DFT results

Q: What does DFT-r2SCAN give for Ca$_2$AuSn$_3$ (Fmmm)?
A: The states at Fermi level with spin-orbit coupling is 0.32 per eV per atom.

Task: estimate the DFT-r2SCAN result for ordered IrSn$_{0.5}$Ge$_{0.5}$ (Pmmn).
Answer: states at Fermi level with spin-orbit coupling 0.30 per eV per atom

Task: estimate the DFT-r2SCAN result for Ca2Pt6GeAs (Pmmn).
Answer: states at Fermi level with spin-orbit coupling 0.44 per eV per atom

Task: estimate the DFT-r2SCAN result for Pt$_3$Bi$_2$ (Ibam).
Answer: states at Fermi level with spin-orbit coupling 0.32 per eV per atom

Q: What does DFT-r2SCAN give for Ca$_2$Pt$_2$In (Immm)?
A: The states at Fermi level with spin-orbit coupling is 0.43 per eV per atom.

Q: What does r2SCAN+rVV10 give for La$_4$SiTeS$_2$ (P2/m)?
A: The states at Fermi level with spin-orbit coupling is 0.38 per eV per atom.

Q: What does DFT-r2SCAN give for Ti$_2$Pd$_9$Au (P4/mmm)?
A: The states at Fermi level with spin-orbit coupling is 0.47 per eV per atom.

Q: What does DFT-r2SCAN give for Hf$_3$CSb (Cmcm)?
A: The states at Fermi level with spin-orbit coupling is 0.41 per eV per atom.

Task: estimate the DFT-r2SCAN result for Ta$_3$Ru (Pm$\bar{3}$n).
Answer: states at Fermi level with spin-orbit coupling 0.66 per eV per atom and cohesive energy with spin-orbit coupling 7.46 eV/atom

Task: estimate the DFT-r2SCAN result for PdAuAl (Cmcm).
Answer: states at Fermi level with spin-orbit coupling 0.27 per eV per atom

Q: What does DFT-r2SCAN give for TaRu$_3$ (Pm$\bar{3}$m)?
A: The states at Fermi level with spin-orbit coupling is 1.03 per eV per atom and the cohesive energy with spin-orbit coupling is 6.66 eV/atom.

Q: What does DFT-r2SCAN give for NbWSi$_4$ (C2/m)?
A: The states at Fermi level with spin-orbit coupling is 0.25 per eV per atom and the cohesive energy with spin-orbit coupling is 5.79 eV/atom.

Task: estimate the DFT-r2SCAN result for La2MnTaN5 (Cmc21).
Answer: states at Fermi level with spin-orbit coupling 0.10 per eV per atom and cohesive energy with spin-orbit coupling 5.96 eV/atom

Task: estimate the DFT-r2SCAN result for LaPd$_2$PtGe (I4mm).
Answer: states at Fermi level with spin-orbit coupling 0.50 per eV per atom

Task: estimate the r2SCAN+rVV10 result for Tl$_2$Cu$_2$GeTe$_4$ (Fmm2).
Answer: states at Fermi level with spin-orbit coupling 0.02 per eV per atom

Task: estimate the r2SCAN+rVV10 result for Na2PaPuTe4 (P2/m).
Answer: states at Fermi level with spin-orbit coupling 0.69 per eV per atom

Task: estimate the DFT-r2SCAN result for Ba$_2$PdPt$_3$Ga$_4$ (P$\bar{4}$m2).
Answer: states at Fermi level with spin-orbit coupling 0.51 per eV per atom

Q: What does DFT-r2SCAN give for ScHfCu$_2$Al$_4$ (Amm2)?
A: The states at Fermi level with spin-orbit coupling is 0.49 per eV per atom and the cohesive energy with spin-orbit coupling is 4.45 eV/atom.

Q: What does r2SCAN+rVV10 give for Cs$_2$U$_2$TiS$_6$ (C2/m)?
A: The states at Fermi level with spin-orbit coupling is 0.33 per eV per atom.

Q: What does DFT-r2SCAN give for BaRhPt (Imma)?
A: The states at Fermi level with spin-orbit coupling is 0.52 per eV per atom.

Q: What does DFT-r2SCAN give for PtInGa (Pnma)?
A: The states at Fermi level with spin-orbit coupling is 0.39 per eV per atom.

Task: estimate the DFT-r2SCAN result for La$_5$Sn$_{13}$ (Immm).
Answer: states at Fermi level with spin-orbit coupling 0.38 per eV per atom

Q: What does DFT-r2SCAN give for Hf$_4$AlC$_3$ (P6$_3$/mmc)?
A: The states at Fermi level with spin-orbit coupling is 0.16 per eV per atom and the cohesive energy with spin-orbit coupling is 7.26 eV/atom.

Q: What does DFT-r2SCAN give for Pd$_8$GeTe$_2$ (C2/m)?
A: The states at Fermi level with spin-orbit coupling is 0.37 per eV per atom.